Simulation summary

Task: estimate the r2SCAN on r2SCAN+rVV10 geometries result for a Cl atom (bonded to Nb, and to 2 Ru of the surface) of intact adsorbed NbCl5 on (0001) face of ruthenium with 25% of its hcp hollows filled by oxygen in a 2×2 superstructure (coverage 0.99 per nm²).
Answer: Bader charge of Cl (ground state) -0.47 e, Bader charge of Cl (with the core hole, counting its charge) -0.02 e and adsorbate's gain of Bader electrons with the core hole (which overstates the charge transfer) 0.68

Task: estimate the DFT (r2SCAN) result for one additional Cl atom incorporated in an amorphous W<sub>2</sub>C matrix (in one cell, at the highest saddle of the easiest endless path, with nearby atoms W 2.38, W 2.39, W 2.41, W 2.43, C 2.55, C 2.55, C 2.60, W 2.82 Å away) (remark: a learned potential made the glass).
Answer: Bader charge of Cl -0.70 e, rough partial volume of Cl 22.6 Å³ and largest displacement of a host atom (one of W) 1.12 Å

Q: What does r2SCAN on r2SCAN+rVV10 geometries give for a Cl atom (in Cl2Si; bonded to Si; accepting an H bond from O; one of 2 alike) of the adsorbed product of the step O-H* + O-SiCl3* → (O)2SiCl2* + HCl (earlier: SiCl4 binds at O-H and loses Cl as HCl) on α-cristobalite SiO<sub>2</sub>(101) slab with single (Q3) silanols at a coverage of 4.9 nm⁻² (coverage 0.61 per nm²) (remark: the product may have lower forms)?
A: The Bader charge of Cl (ground state) is -0.73 e, the Bader charge of Cl (with the core hole, counting its charge) is 0.05 e and the adsorbate's gain of Bader electrons with the core hole (which overstates the charge transfer) is 0.15.

Task: estimate the DFT (r2SCAN) result for Cl substituting for C paired with P substituting for C (Cl<sub>C</sub>–P<sub>C</sub>) in 4H-silicon carbide (4H polytype, charge 0, on the C site with 4 Si at 1.88 to 1.90 Å and the C site with 4 Si at 1.89 Å, atom: Cl with 4 Si at 2.18 to 2.70 Å, part of the defect).
Answer: Bader charge of Cl (ground state) -0.88 e